Task: estimate the MACE-MPA-0 (machine-learned potential) result for Pd2Ni3 (space group Pm).
Answer: formation energy 0.04 eV/atom

Q: What does MACE-MPA-0 (machine-learned potential) give for LaLuGa2O6 (space group #155)?
A: The formation energy is -2.80 eV/atom.

Q: What does MS-B86bl give for VRuCoGa (space group F-43m) (remark: doubtful: it includes the strain energy of another functional's geometry)?
A: The formation energy is -0.44 eV/atom.

Q: What does DFT (r2SCAN) give for Ag2GeSbS4 (space group #31)?
A: The formation energy is -0.20 eV/atom.

Task: estimate the r2SCAN+rVV10 result for an atomically thin sheet of Tl2ReBr6 (space group #12) (1 layer thick) (remark: not the ground state).
Answer: formation energy -0.83 eV/atom

Task: estimate the SevenNet-0 (machine-learned potential) result for CdIn4Sb4S (space group #160).
Answer: formation energy -0.20 eV/atom

Task: estimate the hybrid DFT (HSE06) result for Pb3ZnSTe3 (space group Amm2).
Answer: formation energy -0.45 eV/atom

Task: estimate the hybrid DFT (HSE06) result for Ta2WCo9 (space group #164) (remark: doubtful: it includes the strain energy of another functional's geometry).
Answer: formation energy 0.33 eV/atom

Q: What does hybrid DFT (HSE06) give for Cd2OS (space group #59)?
A: The formation energy is -0.78 eV/atom.

Q: What does DFT (LDA) give for ScIn2Ga3N6 (space group #156) (remark: doubtful: it includes the strain energy of another functional's geometry)?
A: The formation energy is -0.71 eV/atom.

Q: What does vdW-DF-cx give for MnPtCuAl (space group F-43m) (remark: doubtful: it includes the strain energy of another functional's geometry)?
A: The formation energy is -0.40 eV/atom.

Q: What does PET-OMat-S (machine-learned potential) give for ScHfSn (space group #129)?
A: The formation energy is -0.49 eV/atom.

Q: What does DFT (r2SCAN) give for Hf7TiC8 (space group #12)?
A: The formation energy is -1.11 eV/atom.

Q: What does PBEsol+D3(BJ) give for In2Ga2Se3Te (space group #6) (remark: doubtful: it includes the strain energy of another functional's geometry)?
A: The formation energy is -0.36 eV/atom.

Task: estimate the hybrid DFT (HSE06) result for CdS (space group #136).
Answer: formation energy -0.76 eV/atom
Experiment gives CdS (α (hexagonal), P63mc) a formation enthalpy of -162 kJ/mol (298 K).

Q: What does MACE-MPA-0 (machine-learned potential) give for Ca3MgTi4O12 (space group #6)?
A: The formation energy is -3.22 eV/atom.